Calculations on the aqueous reaction of the singlet octahedral complex [InF₄(H₂O)₂]⁻ to give the singlet trigonal-bipyramidal complex [InF₄(H₂O)]⁻ (balanced by liquid water) with LC-ωPBE-D3(BJ)/SMD//B3LYP-D4 with no outer waters (remark: not checked against measurements) yield a standard Gibbs energy change at 25 °C of 4.9 kJ/mol.
With r2SCAN meta-GGA, we obtain for interstitial oxygen in amorphous indium gallium zinc oxide (In:Ga:Zn = 2:1:2) (at a site where it rests at charge 0 as a peroxide ion, with O bonded to Ga at 1.98 Å, In at 2.24 Å, and O bonded to Zn at 1.95 Å, Zn at 1.99 Å) (remark: a learned potential made the glass; not checked against measurements, and a related check on crystals missed; one site in one model) a transition level above valence band (0/-2) of 0.43 eV.